Calculated properties

1. monoclinic C8H14CuN4O8 in P21/c: r²SCAN+rVV10 shifted to the HSE06 gap refractive index at long wavelengths 1.62, electronic permittivity 2.64, refractive index at 589 nm 1.64, birefringence at long wavelengths 0.265, birefringence at 589 nm 0.280, Abbe number 49
2. BaMnAgP in P4/nmm: r²SCAN shear modulus 23.6 GPa, Young's modulus 60.2 GPa, Poisson ratio 0.28, density 5.75 g/cm³, hydrostatic bulk modulus 44.9 GPa, universal anisotropy index 0.82
3. monoclinic C4H3O2N2I in P21: r²SCAN+rVV10 elastic constant (C46) 2.5 GPa
4. YTaN2 in P63/mmc: r²SCAN colour CIELAB (L*) 74, colour CIELAB (a*) 2, colour CIELAB (b*) -5, colour CIELAB (C*) 6
5. monoclinic GaRhLa2 in P21/m: r²SCAN resistivity times mean free path along worst axis 25.8 ×10⁻¹⁶ Ω m²
6. Cs3Rb2KI6 in C2/m: r²SCAN shifted to the HSE06 gap + SOC onset of direct absorption at 1 per μm 4.70 eV, theoretical onset above band gap 0.08 eV, onset of direct absorption at 10 per μm 5.28 eV, direct absorption at 589 nm 0.00 per μm, efficiency of an ideal solar cell 0.5 μm thick by direct absorption 0.0 %
7. tetragonal AlNbZr in I4/mmm: r²SCAN absorption of a small sphere in water (400 to 700 nm) 14 μm²/μm³, absorption of a small sphere in water (700 to 1350 nm) 5.7 μm²/μm³
8. monoclinic Cu2SrF6 in C2/m: r²SCAN elastic constant (C44) 36.6 GPa, elastic constant (C55) 33.5 GPa, elastic constant (C66) 9.8 GPa, elastic constant (C15) 9.8 GPa, elastic constant (C25) -15.5 GPa, elastic constant (C35) 5.5 GPa
9. trigonal Ta2Ca4O9 in P-3c1: r²SCAN bulk modulus 128 GPa
10. tetragonal AgMg2Y3 in P4/mmm: r²SCAN states at the Fermi level per eV per atom of its element (Y 4d) 1.08, states at the Fermi level per eV per atom of its element (Ag 4d) 0.058
11. rhombohedral K4IO6 in R-3c: r²SCAN sizes of spin moments (with spin-orbit coupling, O) 0.15 μB, net spin moment (with spin-orbit coupling) 1.00 μB per formula unit
12. Fe3IrPt2 in P4/mmm: r²SCAN states at Fermi level with spin-orbit coupling 0.54 per eV per atom, cohesive energy with spin-orbit coupling 5.36 eV/atom
13. rhombohedral IrIn6O12 in R-3: r²SCAN mean spins with what they induce (Ir) 3 μB
14. trigonal TiRaTeO6 in P-31c: r²SCAN electron density of states mass 2.1 m_e, effective density of conduction states at 300 K 7.9e+19 per cm³, distance to the next conduction band 0.00 eV, hole mass 1.8 m_e, hole density of states mass 1.7 m_e, effective density of valence states at 300 K 5.8e+19 per cm³
15. cubic Mn4CrMo in F-43m: r²SCAN electrons per atom (filled shells, Mo 4d) 5.5, band centre from the Fermi level (filled shells, Mo 4d) -1.97 eV, electrons per atom (filled shells, Cr 3d) 5.0, band centre from the Fermi level (filled shells, Cr 3d) -1.99 eV, electrons per atom (filled shells, Mn 3d) 5.7, band centre from the Fermi level (filled shells, Mn 3d) -2.99 eV
16. MgAu2Ga2 in P63/mmc: r²SCAN elastic constant (C11) 104 GPa, elastic constant (C12) 82.4 GPa, elastic constant (C13) 73.4 GPa, elastic constant (C33) 120 GPa, elastic constant (C44) 3.9 GPa